DFT results

Calculations on Pu2C3 (plutonium sesquicarbide) in I-43d, No. 220 with DFT-r2SCAN yield an imaginary dielectric function ε_2 (interband only) at 0.5 eV of 50, an imaginary dielectric function ε_2 (interband only) at 0.75 eV of 46, an imaginary dielectric function ε_2 (interband only) at 1 eV of 29, an imaginary dielectric function ε_2 (interband only) at 1.25 eV of 23, an imaginary dielectric function ε_2 (interband only) at 1.5 eV of 19 and an imaginary dielectric function ε_2 (interband only) at 2 eV of 15.

Calculations on SnPdHo in P-62m, No. 189 with DFT-r2SCAN (remark: metallic, and in good metals electrons carry most of the heat) yield a K/G of 2.16, a longitudinal speed of sound of 4.12 km/s, a shear wave velocity of 2.20 km/s, a mean sound velocity v_m of 2.46 km/s, a Debye temperature (Θ_D) of 264 K and a theoretical minimum κ_L of 0.62 W/m-K.

With r2SCAN+rVV10, we obtain for S (sulfur) in P212121, No. 19 an electron effective mass m* of 0.91 m_e.

With r2SCAN + SOC, we obtain for C14H14N2 in P-1, No. 2 a SOC-induced valence-band spin splitting of 0.00 meV, a spin-splitting coefficient α_VB of 0.00 eV Å, a spin splitting of the conduction band of 0.00 meV and a linear spin-splitting coefficient of the conduction band of 0.00 eV Å.

With DFT-r2SCAN, we obtain for Co3Sc2Si4 in Cmce, No. 64 an atomic volume of 13.2 Å³ per atom.

Calculations on Rh6CaSi3As in P-6m2, No. 187 with DFT-r2SCAN yield an unscreened plasma frequency of 3.29 eV, an RMS Fermi velocity of 4.31 ×10⁵ m/s, a product of resistivity and mean free path of 20.1 ×10⁻¹⁶ Ω m², a lowest free-carrier plasma energy of 3.18 eV, a ħω_p (max) of 3.35 eV and a ρ × λ (best axis) of 19.7 ×10⁻¹⁶ Ω m².

With DFT-r2SCAN, we obtain for X1-holmium monosilicate a n(Ho 5d) per atom summed over filled states of 1.2, an occupied Ho 5d band center relative to the valence band maximum of -2.67 eV, a n(Si 3p) per atom summed over filled states of 0.9, an occupied Si 3p band center relative to the valence band maximum of -3.93 eV, a n(O 2p) per atom summed over filled states of 5.0 and an occupied O 2p band center relative to the valence band maximum of -2.19 eV.

With DFT-r2SCAN, we obtain for Mg4Pt5Zn in P4/mmm a calculated band gap with SOC of 0.00 eV.